According to MACE-MPA-0 (machine-learned potential), substitutional Zr on the Hf site (Zr<sub>Hf</sub>) (site 3 of 3) in trigonal Ti<sub>3</sub>Hf<sub>3</sub>C<sub>2</sub>N<sub>4</sub> in #156 (1-in-12 replacement) has a substitution energy E<sub>sub</sub> of 0.38 eV.